amorphous carbon-doped silicon oxide (SiCOH) with a methyl/Si molar ratio of unity (represented by Si$_{22}$C$_{22}$O$_{33}$H$_{66}$), reaction Si-CH3 + HBr → Si-Br + CH4 of one molecule with one Si-CH3 bond, average of 3 typical bonds | r²SCAN+rVV10 (remark: barely checked against measurements; the glass is a bond-switching model; probably about 0.2 eV too low, to judge by coupled cluster on molecules) | energy of the transition state with respect to the separated reactants (free molecule and glass): 1.53 eV | activation energy relative to the molecule's lowest-energy state next to the bond: 1.77 eV
NH$_2$/NH-terminated β-Si$_3$N$_4$(0001) (6.0 and 6.0 nm⁻², respectively), reaction N-H* + Si(NCO)4 → N-Si(NCO)3* + HNCO (first ligand exchange), A$_{cell}$ = 1.50 nm² | r²SCAN+rVV10 | new Si-N bond length in the product: 1.67 Å
a Ga dangling bond (backed by three N) with added OH near the interface of Si3N4 on the polar faces of GaN, 0.6 Å into the GaN from interface 1, the Ga face, (0001), of GaN against Si3N4 | HISS (remark: one site in one model; the site was built around H, so may be tight; a lower structure may be missing; the passivant also bonds to other atoms; its depth differs with its charge; not checked against measurements) | OH-radical binding energy (bound if >0), q = 0 before and after binding: 5.51 eV | ΔE$_b$ (positive if bound) relative to a free OH radical for E$_F$ = E$_{VBM}$(GaN): 2.39 eV | binding energy (positive if bound) relative to a free OH radical, Fermi level at mid-gap of GaN: 4.42 eV
tetragonal strontium titanium trioxide, Ru incorporated on the Ti sublattice, charge +2, spin 1, about C1 symmetry, nucleus: Ru with 6 O at 1.86 to 1.97 Å, part of the defect and with the most spin | DD-PBE0 on HSE06 geometries (remark: some of the distortion may be the host's own) | spin-up minus spin-down electron count in the atom's Voronoi cell: 1.258 electrons
SiO2 on Si(001), Si dangling bond (backed by three O) with Al in place of the Si (charge 0; 3.2 Å into the amorphous SiO2 from the interface; nearest its centre are Al at 0.0 Å, O at 1.7 Å and O at 1.7 Å) in a stack | PBEsol on HSE06 geometries (remark: atoms' shifts narrowly missed their lab check; one small model of the interface) | defect-induced O 1s BE shift without final-state effects (one atom 1.7 Å from the defect center, 3rd highest signed value of the 3 site types there): -0.37 eV | initial-state O 1s core-electron binding energy shift (ΔCEBE) induced by the defect on one atom lying 1.7 Å from its centre, the 2nd of 3 classes at that radius from highest to lowest value: -0.29 eV | initial-state O 1s core-level shift (CLS) in binding energy due to the defect for a single atom at 1.7 Å from its centre (highest in value of 3 inequivalent sites there): -0.19 eV | defect-induced initial-state Si 2p CLS of a single atom at 2.9 Å from the centre of the defect: -0.14 eV | defect-induced initial-state O 1s CLS of a single atom at 3.0 Å from the centre of the defect: 0.15 eV | defect-induced initial-state Si 2p CLS of a single atom at 3.0 Å from the centre of the defect: -0.14 eV
wurtzite zinc monoxide, Pb incorporated on the Zn sublattice, ground-state configuration in each charge state | hybrid DFT (HSE06) (remark: not checked against measurements) | charge-state +1 relaxation volume, Fermi level pinned to the valence band edge: 13.9 Å^3 | relaxation volume ΔV$_{rel}$ of the +1 charge state, Fermi energy at the conduction band edge: 16.5 Å^3 | slope of defect formation energy vs. (001) biaxial tensile strain, charge state +1, Fermi level at VBM: -148 meV/% | rate of change of formation energy with axial tensile strain, stress applied along [100] only, charge +1, electron chemical potential at the valence band maximum: -42 meV/%
the aqueous reaction HCl + Sn(OH)3(NHSnF3) → SnF3Cl + Sn(OH)3(NH2), undissociated molecules at 1 mol/L in pure water, no explicit solvent | DLPNO-CCSD(T)/CBS//B3LYP-D4 plus ωB97M-V/SMD solvation (remark: checked against only a few measurements) | change in Gibbs energy on reaction at 25 °C: -43.5 kJ/mol
amorphous oxide with a metal composition of In:Ga:Zn = 2:1:3, nearest metal to an H on metal at an O vacancy holding one H (charge -1; with two electrons trapped on metals) | LAK on r²SCAN geometries (remark: such values missed their lab check, which had only other elements; a learned potential made the glass; most sites may ionize in a larger cell; some sites aren't minima in HSE06; some sites include a lasting rearrangement of the glass; most sites are probably less stable than at charge +1) | ¹¹⁵In C_Q magnitude (mean of 8 In sites): 243 MHz | minimum magnitude of the ¹¹⁵In quadrupolar coupling constant C_Q over 8 In sites: 147 MHz | ¹¹⁵In nuclear quadrupole coupling constant C_Q (absolute value, maximum over 8 indium sites): 335 MHz | standard deviation (1σ) of the magnitude of the ¹¹⁵In quadrupolar coupling constant C_Q over 8 In sites: 81 MHz | site-averaged ¹¹⁵In quadrupolar coupling magnitude abs(C_Q) over 3 sites bonded to 4 O and 1 H: 247 MHz | site-averaged ¹¹⁵In quadrupolar coupling magnitude abs(C_Q) over 5 sites bonded to 5 O and 1 H: 240 MHz
wurtzite AlN (space group P63mc), Ge on Al's site next to O on N's site, charge -1, spin 1/2, about C1 symmetry, nucleus: Al with 4 N at 1.88 to 1.90 Å, 5.15 Å from the atom with the most spin | r²SCAN on HSE06 geometries (remark: this charge is never the stable one) | ²⁷Al quadrupolar coupling constant: 2.07 MHz | spin-up minus spin-down electron count in the atom's Voronoi cell: 0.007 electrons
aqueous oxidation of the Si-Sb bond of Si(OH)3-SbH2 (a cluster model of antimony-doped silicon) by peracetic acid, single-step oxidation in 1 M etchant, 3 extra water molecules treated explicitly | B3LYP-D4/C-PCM (remark: this method missed its lab check) | ΔG(lower → upper point) at T = 25 °C using the barrier-determining pair from ωB97M-V: 72.8 kJ/mol
ZrSi2 (space group Cmcm), free-standing 0.48 nm thick (110) film, 8 atomic layers, both faces Si-terminated and cut 0.37 Å above the next Si layer | RPBE on rescaled r²SCAN geometries (remark: not checked against measurements; partly reconstructed from the ideal cut) | excess energy with respect to bulk at 0 K with diamond-cubic silicon as the reference for surplus atoms: 0.565 eV atom⁻¹ | excess energy per unit nominal surface area at 0 K with diamond-structure silicon as the reference for surplus atoms: 1.27 J m-2
2H-MoS2 (space group P63/mmc), F on S's site next to N on S's site, 2H polytype, at the measured lattice, charge -1, Cs symmetry, local vibrational mode: the 2nd highest of 5 | DFT (PBEsol) | mode frequency (harmonic): 597 cm^-1
disilicon dinitride oxide (space group Cmc2$_1$), sinoite-type structure with c < b < a, uniaxial tensile loading along [001], all other stress components relaxed to zero | DFT (r2SCAN) | transverse strain ε$_⊥$ orthogonal to [100] and the load under an applied tensile strain of 15%: -0.2 % | transverse strain ε$_⊥$ orthogonal to [100] and the load under an applied tensile strain of 17.5%: 0.0 % | transverse strain ε$_⊥$ orthogonal to [100] and the load under an applied tensile strain of 20%: 0.2 % | transverse strain ε$_⊥$ orthogonal to [100] and the load under an applied tensile strain of 22.5%: 0.4 % | transverse strain ε$_⊥$ orthogonal to [100] and the load under an applied tensile strain of 25%: 0.7 %
amorphous SiO$_2$ structure of typical density obtained via bond-switching moves, one Xe atom, at one cell's bottleneck, in a ring of 7 Si and 7 O atoms, centred 2.25 Å from the nearest atom of the undisturbed glass, closest contact Xe to O 2.77 Å | r²SCAN+rVV10 (remark: not checked against measurements; the glass is a bond-switching model) | permeation barrier (highest point on the lowest-barrier path through the glass, relative to the free gas): 2.51 eV | diffusion activation energy E$_D$ (maximum along the most favourable pathway through the glass, measured from the most stable site): 2.47 eV | zero-point vibrational energy correction to the permeation barrier height: 0.02 eV
splitting of Mo(CH$_2$CHCH$_2$)$_4$* into Mo(CH$_2$CHCH$_2$)$_3$* and CH$_2$CHCH$_2$* on the (110) face of molybdenum with preadsorbed oxygen at 11.4 × 10¹⁴ cm⁻², slab cell with a surface area of 1.75 nm² | harmonic transition-state theory on RPBE//rev-vdW-DF2 (remark: the layer has a lower arrangement that the search missed; may be too fast, as any rise to the separated fragments isn't counted; the reactant is unbound in this method, so this means little) | log10(k$_1$/s⁻¹), forward step, T = 200 °C: -17.3 | log10(k$_1$/s⁻¹), forward step, T = 300 °C: -12.2 | log10(k$_1$/s⁻¹), forward step, T = 400 °C: -8.5
hafnium zirconate (space group P$\bar{1}$), Ba incorporated on the Hf sublattice, ordered phase of the alloy | hybrid DFT (HSE06) (remark: this charge state isn't settled) | nearest-neighbor Ba-O distance (charge state -2): 2.33 Å | magnitude of the Ba displacement from its lattice site for defect charge -2: 0.23 Å
4H-carborundum, vanadium incorporated on the Si sublattice complexed with P incorporated on the C sublattice, 4H polytype, charge 0, spin 1, on the quasi-cubic site of C and the quasi-cubic site of Si, about C3v symmetry, nucleus: Si with 4 C at 1.84 to 1.90 Å, 3.17 Å from the atom with the most spin, mean of 6 alike | hybrid DFT (HSE06) | spin-up minus spin-down electron count in the atom's Voronoi cell: 0.005 electrons | site-projected net spin of s character (PAW sphere): 0.001 electrons | PAW-sphere p spin population of the atom: 0.002 electrons
indium gallium zinc oxide (space group P2/m), O interstitial complexed with Al incorporated on the Zn sublattice, ordered-cation model, N↑ − N↓ equivalent to 1 μB at q = 0 and 0 μB at q = -1 | DD-r²SCAN (remark: one charge is never the lowest (negative U)) | offset ΔQ of the potential energy curve minima for charge states 0 and -1: 3.83 amu^½ Å | peak atomic displacement for the 0/-1 charge-state pair: 0.29 Å
Sn_Zn near the a-Al$_2$O$_3$/a-InGaZn$_4$O$_7$ interface, 2.7 Å from interface 2 in a-InGaZn$_4$O$_7$, coordinated by 4 O | TASK (remark: one site in one model; one charge is only metastable; the glass itself may hold the carrier; the same calculation in HSE06 missed its lab check) | E(+2/+1) − E$_V$, with E$_V$ of amorphous InGaZn$_4$O$_7$: 2.31 eV
polar o-ZrO$_2$ co-doped on the cation sublattice with Ba (6.25%) and W (6.25%), zero stress, one Zr$_{28}$Ba$_2$W$_2$O$_{64}$ SQS supercell, coherent switching, oxygen moving across the cation planes, Pbcm pathway | r²SCAN+rVV10 | V‡ per cation site: 34.17 Å^3 | theoretical E$_{gap}$ (at the transition state): 2.75 eV
Al(CH$_3$)$_3$ on Al/Rh-terminated RhAl(110) with 7.9 preadsorbed CH$_3$ per nm², slab cell with a surface area of 1.01 nm² | optB88-vdW//rev-vdW-DF2 (remark: the same calculation in rev-vdW-DF2 missed its lab check on clean surfaces; an adsorbed state may be short-lived; it binds differently on the clean surface) | weakening of adsorption relative to the clean surface (positive if weaker): 0.76 eV
BN (space group F-43m), Ti on B's site, charge -1, spin 1, about Td symmetry, nucleus: N with 4 B at 1.53 to 1.57 Å, 4.0 Å from the atom with the most spin, mean of 12 alike | r²SCAN on HSE06 geometries | e²Qq/h (¹⁴N): -0.53 MHz | spin-up minus spin-down electron count in the atom's Voronoi cell: 0.003 electrons
surface reaction WCl$_6$(a) → WCl$_5$(a) + Cl(a) on the Si termination of tetragonal WSi$_2$(112) in the presence of 6.4 preadsorbed Cl atoms per nm², slab cell with a surface area of 1.24 nm² | r²SCAN+rVV10//rev-vdW-DF2 (remark: the same calculation in rev-vdW-DF2 missed its lab check on clean surfaces' barriers; the layer has a lower arrangement that the search missed; the barrier may be too high, as the path starts above the reactants' lowest state; the surface itself rearranges; the layer rearranges into a higher form than its reference, and a lower one may exist; may include a further rebuilding of the surface; it binds differently on the clean surface) | coverage-induced shift of the transition-state energy from its clean-surface value, both relative to the gas phase: 2.24 eV
SnF4(001), reaction Sn(NMe3)2* + 4 F* → Sn vacancy + SnF4(NMe3)2(g) at a top Sn atom (originally bonded to 6 F), 1.65 nm² cell | r²SCAN+rVV10 (remark: not checked against measurements; a state may be metastable) | energy to desorb the etch product: 2.84 eV